a-In–Ga–Zn–O with cation ratio In:Ga:Zn = 2:3:1, Ga atom (bonded to 4 O; to 5 O without the defect; 2.45 Å from the defect) at an O vacancy holding one H (charge +1; as H on metal; the missing O was bonded to 1 In, 1 Ga and 1 Zn; nearest metals In at 1.7 Å, Zn at 2.1 Å, Ga at 2.4 Å, In at 3.2 Å and In at 3.4 Å)
functional: DFT-r2SCAN
remark: such values missed their lab check; a learned potential made the glass; includes a lasting rearrangement of the glass
⁷¹Ga C_Q: 13.6 MHz
electric field gradient asymmetry parameter: 0.53

alpha-Al₂O₃ in R3̄c, no. 167, C–Zn defect pair (CAl–ZnAl), charge +1, C1 symmetry, atom: the defect's C, with 3 O as neighbours
functional: DFT-r2SCAN
maximum eigenvalue of the atom's 3×3 on-site Hessian block (all other atoms frozen): 70.6 eV/Å²
self-force constant along the middle principal axis with the rest of the lattice frozen: 64.4 eV/Å²
on-site force constant along the softest direction (all other atoms fixed): 23.1 eV/Å²

cleavage of AlHI₂* into AlI₂* + H* on a D0₂₃ ZrAl₃(110) slab terminated by Al
functional: rev-vdW-DF2
remark: this method puts whole depositions too far uphill
ΔrE for separately adsorbed species: 0.14 eV

baddeleyite-type HfO₂, Lu–Ti defect pair (LuHf–TiHf), q = 0, S = 1/2, approximately C1 symmetry
functional: r2SCAN on HSE06 geometries
spin population summed over all Hf atoms: -0.03 electrons
spin population summed over all Lu atoms: 0.00 electrons
spin population summed over all O atoms: 1.06 electrons
spin population summed over all Ti atoms: -0.03 electrons

vacant O site near the interface of orthorhombic-phase HfO₂(100) on amorphous SiO₂, 5.0 Å into the amorphous SiO2 from interface 1, total charge +1, reaction: Si-H-Si → Si-Si + H on a nearby anion
functional: HSE06 + transition-state theory with a kT/h prefactor
remark: one path at one site in one model; the end differs between HSE06 and r2SCAN; not checked against measurements
log10 of the reverse-reaction rate per second with zero-point vibrational energy correction, 125 °C: 7.8
log10 of the reverse-reaction rate per second with zero-point vibrational energy correction, 400 °C: 10.1

SiO₂/GaN system (polar GaN orientations), N atom (bonded to 1 Si at 1.76 Å and 3 Ga at 1.98 to 2.04 Å; bonded to the added Si; 1.4 Å into the GaN from the interface at the Ga face (0001) of GaN) at a Ga dangling bond (backed by three N) with Si in place of the Ga (charge +1; spin moment 1 μB; 0.9 Å into the GaN from the interface at the Ga face (0001) of GaN) in a stack
functional: PBEsol ΔSCF on HSE06 geometries
remark: atoms' shifts narrowly missed their lab check; one small model of the interface; the mean of any spin-split line
ΔBE(N 1s) vs. the interior average of defect-free GaN: 0.58 eV

zinc-blende InP in F-43m, O on P's site next to Si on In's site, charge +2, Cs symmetry, local vibrational mode: the 7th highest of 7 found about its light atoms, in a phonon gap
functional: DFT-r2SCAN
remark: its lab check passed, but had no case like this; the defect has a further local mode, which wasn't calculated
vibrational frequency in the harmonic approximation: 215 cm⁻¹
harmonic vibrational frequency with ¹⁸O substituted for ¹⁶O at the defect O atom: 213 cm⁻¹
harmonic frequency with the defect's ²⁸Si replaced by ³⁰Si: 213 cm⁻¹

pristine p(2×2)-reconstructed Ge(100) with buckled dimers, O atom (bonded to C, and to Ge of the surface) of intact adsorbed EtCOOH, at a coverage of 0.78/nm²
functional: r2SCAN ΔSCF on r2SCAN+rVV10 geometries
remark: not checked against measurements; less sure, as electrons probably drifted into a level that the hole pulls down
gas-phase-referenced O 1s CLS (EtCOOH, O bonded to C): -0.19 eV
final-state (screening) part of the O 1s shift (relative to O bonded to C in gaseous EtCOOH): -2.56 eV

clean MgO(100) surface, F atom (bonded to Mg of the surface; one of 2 alike) of reacted NF3 (split into FN (on Mg and O) and 2 × F (on Mg)), at a coverage of 0.71/nm²
functional: r2SCAN on r2SCAN+rVV10 geometries
remark: other products may be lower; less sure, as electrons probably drifted into a level that the hole pulls down
q_Bader(F) with the core hole (hole charge included): 0.00 e
Bader electron gain ΔN of the adsorbate in response to core ionization (overestimates the transferred charge): 0.24

O interstitial near the amorphous HfO₂/amorphous InGaZn₄O₇ interface, depth of 0.5 Å in amorphous InGaZn₄O₇ from interface 1, 2 O neighbor(s) in charge state +2, 2 Hf and 1 Zn neighbor(s) in charge state -2
functional: DFT-HSE06
remark: one site in one model; includes a wider rearrangement of the stack; the defect moves or rebonds away from this site; this method missed its lab check
effective Hubbard correlation energy U of the defect at charge -1: -0.49 eV

reaction Rh(C2H4)2(Cp)* + H* → Rh(C2H4)2* + CpH* on Rh(211) precovered with 11.2 H per nm², lateral cell area: 1.78 nm²
functional: harmonic transition-state theory on rev-vdW-DF2
remark: this method missed its lab check on clean surfaces' barriers; an adsorbate's ring lies on the surface, and has nearly left its metal; an adsorbed state may be short-lived; only an estimate, as no saddle converged; may be too fast, as any rise to the separated fragments isn't counted
log10 of the forward rate constant in s⁻¹ at 200 °C, per site at unit coverages: 6.6
log10 of the forward rate constant in s⁻¹ at 300 °C, per site at unit coverages: 7.9
log10 of the forward rate constant in s⁻¹ at 400 °C, per site at unit coverages: 8.8

Ga-Zn-O in the amorphous phase (Ga:Zn at. ratio 1:5), Zn atom (bonded to 4 O; 3.43 Å from the defect) at an O vacancy (charge 0; the missing O was bonded to 1 Ga and 2 Zn; nearest metals Zn at 1.6 Å, Zn at 1.6 Å, Ga at 1.6 Å, Zn at 3.2 Å and Zn at 3.4 Å)
functional: HSE06 on r2SCAN geometries
remark: such values missed their lab check; a learned potential made the glass
C_Q(⁶⁷Zn): 22.1 MHz

interphase-boundary diffusion of Ru along the coincidence-matched Cu(111)/Ti(0001) interface, coincidence lattice with 4:3 surface cells, θ = 30°, ε(Ti) = -0.6%, -0.6%
functional: DFT-r2SCAN
remark: this method missed its lab check; an idealized interface; metastable, as the host can rebuild around the defect; the defect probably lies lower away from the interface
activation energy difference relative to bulk diffusion, along the easiest direction: -0.80 eV
difference between grain-boundary and bulk activation energies plus segregation energy (lowest-barrier direction): -1.97 eV

CCHCC adsorbed on Al/Ir-terminated IrAl(110) precovered with 15.6 Al per nm², 1.02 nm² cell
functional: rev-vdW-DF2
remark: an adsorbed state may be short-lived
ΔWF on adsorption: -0.27 eV
highest harmonic vibrational frequency of the adsorbate: 3088 cm⁻¹

α-cristobalite SiO2(101) with 4.9 single silanols per nm², C atom (in C7H12NOZr; bonded to 3 H and N; one of 2 alike) of the adsorbed product of the step O-Zr(C5H5)(NMe2)2* + H2O → O-Zr(C5H5)(NMe2)(OH)* + HNMe2 (earlier: ZrCp(NMe2)3 binds at O-H and loses NMe2 as HNMe2), coverage 0.61 per nm²
functional: HSE06 ΔSCF on r2SCAN+rVV10 geometries
remark: not checked against measurements; the product may have lower forms
C 1s core-level shift relative to C bonded to 3 H and N in gas-phase ZrCp(NMe2)3: 0.28 eV

the reaction Ru(dmbd)(CO)3(g) + 2 HCHO(g) → Ru(s) + 3 C2H2(g) + 5 CO(g) + 4 H2(g), dmbd: 2,3-dimethylbutadiene
functional: ωB97M(2) with measured sublimation enthalpies
remark: the same calculation in ωB97M-V missed its lab check
ΔH_rxn(298 K): 9.16 eV